DFT results

1. bare Cu(111) versus amorphous SiO2 with 4.1 OH per nm², initial uptake of tetrakis(tert-butoxo)hafnium after the inhibitor bis(dimethylamino)dimethylsilane (100 Pa; a full layer wherever it stays), precursor at 10 Pa: transition-state theory on r²SCAN+rVV10 (no better than guessing on published processes) (remark: this method missed its lab check on sticking probabilities; first steps on ideal surfaces, not a film's selectivity; one patch of a glass that a learned potential made; the slab has a lower form; this approach missed its lab check on selectivity; uptake on SiO2 may be too high) log10 of the uptake rate on Cu(111) over that on SiO2 (150 °C) 18.3, log10 of the uptake rate on Cu(111) over that on SiO2 (250 °C) 15.7